Calculated properties

product complex of the gas-phase protolysis Nb((CH3)3CN)(N(CH3)2)3 + (CH3)3CNH2 → Nb((CH3)3CNH)((CH3)3CN)(N(CH3)2)2 + HN(CH3)2, 2S+1 = 1; ωB97M-V//ωB97X-D3(BJ) (remark: not checked against measurements); 298 K enthalpy referenced to the isolated reactants -34.8 kJ mol⁻¹
the reactant complex of the gas-phase ligand exchange ScHCl2 + BH3 → ScH2Cl + BH2Cl, singlet; PW6B95-D3(BJ)//ωB97X-D3(BJ) (remark: not checked against measurements); 298 K enthalpy referenced to the isolated reactants -247.3 kJ mol⁻¹
product complex for the gas-phase protonolysis reaction Co(CH<sub>2</sub>CHCH<sub>2</sub>)(CO)<sub>3</sub> + HI → CoI(CO)<sub>3</sub> + CH<sub>3</sub>CHCH<sub>2</sub>, 2S+1 = 1; r2SCAN-D4//ωB97X-D3(BJ) (remark: not checked against measurements); 298 K enthalpy referenced to the isolated reactants -82.5 kJ mol⁻¹
reactant-side complex (gas-phase oxidative addition, Mo(C<sub>6</sub>H<sub>6</sub>)(CO)<sub>2</sub> + H<sub>2</sub>O → MoH(C<sub>6</sub>H<sub>6</sub>)(OH)(CO)<sub>2</sub>), 2S+1 = 1; ωB97M-V//ωB97X-D3(BJ) (remark: not checked against measurements); 298 K enthalpy referenced to the isolated reactants -73.8 kJ mol⁻¹
reactant complex of the gas-phase ligand exchange Ni(tmeda)Cl2 + Al(C2H5)3 → Ni(tmeda)(C2H5)Cl + Al(C2H5)2Cl, triplet; tmeda: tetramethylethylenediamine; ωB97M-V//ωB97X-D3(BJ) (remark: not checked against measurements); 298 K enthalpy referenced to the isolated reactants -91.5 kJ mol⁻¹
reactant complex (RC) of the protolysis MoF<sub>5</sub>(g) + CH<sub>3</sub>OH(g) → Mo(CH<sub>3</sub>O)F<sub>4</sub>(g) + HF(g), spin multiplicity 2; PBE0-D3(BJ)//ωB97X-D3(BJ) (remark: not checked against measurements); 298 K enthalpy referenced to the isolated reactants -93.9 kJ mol⁻¹
reactant complex of the gas-phase ligand exchange WOF4 + Al(N(CH3)2)3 → WO(N(CH3)2)F3 + Al(N(CH3)2)2F, 2S+1 = 1; ωB97M-V//ωB97X-D3(BJ) (remark: not checked against measurements); 298 K enthalpy referenced to the isolated reactants -138.5 kJ mol⁻¹
the product complex of the gas-phase reaction CoCp(CO)2 + SiH(OSiH3)3 → CoH(CO)2 + Si(OSiH3)3(cyclo[CHCHCHCHCH]), singlet; second reactant: a molecular model of a hydride; surface modeled: silica; PBE0-D3(BJ)//ωB97X-D3(BJ) (remark: not checked against measurements); 298 K enthalpy referenced to the isolated reactants 64.2 kJ mol⁻¹
the product complex of the gas-phase abstraction YCl3 + SiCl3 → YCl2 + SiCl4, doublet; PW6B95-D3(BJ)//ωB97X-D3(BJ) (remark: not checked against measurements); 298 K enthalpy referenced to the isolated reactants -73.5 kJ mol⁻¹
an intermediate of the gas-phase ligand exchange V(N(CH3)2)4 + AlH3 → VH(N(CH3)2)3 + AlH2(N(CH3)2), doublet, with both the old and the new bonds; ωB97M-V//ωB97X-D3(BJ) (remark: not checked against measurements); 298 K enthalpy referenced to the isolated reactants -139.2 kJ mol⁻¹
reactant complex of the gas-phase oxidative addition Ir(hfac)(CO) + HCl → IrH(hfac)Cl(CO), singlet; hfac: hexafluoroacetylacetonate; r2SCAN-D4//ωB97X-D3(BJ) (remark: not checked against measurements); 298 K enthalpy referenced to the isolated reactants -114.3 kJ mol⁻¹
product complex for the gas-phase protonolysis reaction Pt(CH<sub>3</sub>O)F<sub>5</sub> + CH<sub>3</sub>OH → Pt(CH<sub>3</sub>O)<sub>2</sub>F<sub>4</sub> + HF, triplet state; PBE0-D3(BJ)//ωB97X-D3(BJ) (remark: not checked against measurements; a species has a lower, rearranged form; strong spin-orbit coupling is left out); 298 K enthalpy referenced to the isolated reactants -150.0 kJ mol⁻¹
the reactant complex of the gas-phase protolysis HfI4 + CH3CH2OH → Hf(CH3CH2O)I3 + HI, singlet; PBE0-D3(BJ)//ωB97X-D3(BJ) (remark: not checked against measurements); 298 K enthalpy referenced to the isolated reactants -76.2 kJ mol⁻¹
product complex of the gas-phase protolysis Rh(C2H4)2(acac) + HI → Rh(C2H4)2I + Hacac, singlet; Hacac: acetylacetone (enol), acac: acetylacetonate; ωB97M-V//ωB97X-D3(BJ) (remark: not checked against measurements); 298 K enthalpy referenced to the isolated reactants -63.0 kJ mol⁻¹
intermediate of the gas-phase ligand exchange Ti(N(CH3)2)3Cp + AlH3 → TiH(N(CH3)2)3 + AlH2Cp, singlet state, after bond formation but before bond cleavage; r2SCAN-D4//ωB97X-D3(BJ) (remark: not checked against measurements); 298 K enthalpy referenced to the isolated reactants -32.4 kJ mol⁻¹
the reactant complex of the gas-phase protolysis Co(tmeda)Cl2 + H2O2 → Co(tmeda)(OOH)Cl + HCl, quartet; tmeda: tetramethylethylenediamine; PBE0-D3(BJ)//ωB97X-D3(BJ) (remark: not checked against measurements); 298 K enthalpy referenced to the isolated reactants -60.7 kJ mol⁻¹